DFT results

Formula; Space group; Case; Functional; Formation energy [eV]
CdZrF6; Fm-3m; neutral Zr vacancy, 32-atom cell, from the pure elements; r²SCAN+D3(BJ); 24.76